Computed values

1. GaSeF (Pnnm, No. 58): GW (G₀W₀@r2SCAN) calculated direct gap E_g,dir 4.496 eV
2. SnNi4Sr2Sb3 (P-4m2, No. 115), Ni_Sb^{0} defect (4-fold site), 30-atom cell, μ_i = μ_i(pure element): r2SCAN+rVV10 ΔE_f 1.70 eV
3. W6Ta(101) slab (I4/mmm, No. 139), 9.4 Å thick film: hybrid DFT (HSE06) density of states N(E) averaged over approximately E_F ± 0.2 eV 0.613 states/eV per atom
4. TaYN2O(100) slab (Pnma, No. 62), 11.4 Å thick film: r2SCAN+rVV10 conduction band minimum below the vacuum level 3.26 eV
5. W3Se5S (Cm, No. 8): r2SCAN+D3(BJ) calculated density 8.948 g/cc, average nearest-neighbour interatomic distance 2.474 angstrom, unit-cell edge length a 5.679 angstrom, b lattice parameter 9.836 angstrom, lattice constant c 6.768 angstrom, β (conventional cell) 106.1 degrees
6. SnIn4(101) slab (P4/nbm, No. 125), 9.2 Å thick film: SG4 (remark: doubtful: it includes the strain energy of another functional's geometry) surface energy 0.46 J/m²
7. ZnCd2MgSe4(11-20) slab (P3m1, No. 156), 4.2 Å thick film: HISS calculated E_g 3.71 eV
8. W12V13Ti2 (Cm, No. 8), dopants on mutually distant sites: DFT (r2SCAN) (remark: doubtful) pair binding energy (negative = bound) -0.176 eV
9. ordered Ta0.75Nb0.25Mo (P4/mmm, No. 123), Ti_Ta defect (site 3 of 3), 1 of 12 replaced: GAM (remark: doubtful: it includes the strain energy of another functional's geometry) substitution energy E_sub 0.49 eV
10. Ta3Ir3RuAl (I4/mmm): TM density of states N(E) averaged over approximately E_F ± 0.4 eV 0.692 states/eV per atom
11. Cu3Co (P-6m2, No. 187): DFT (r2SCAN) density of states N(E) averaged over approximately E_F ± 0.2 eV 0.498 states/eV per atom, Fermi velocity averaged over the Fermi surface 5.523 10⁵ m/s, spin polarization near E_F -37.82 %, G_H 62.80 GPa, VRH Young's modulus 167.8 GPa, second-order elastic constant C11 272.1 GPa
12. LaNi2In (P63/mmc), (11-20) surface, 11.0 Å film: DFT (r2SCAN) vacuum work function 3.46 eV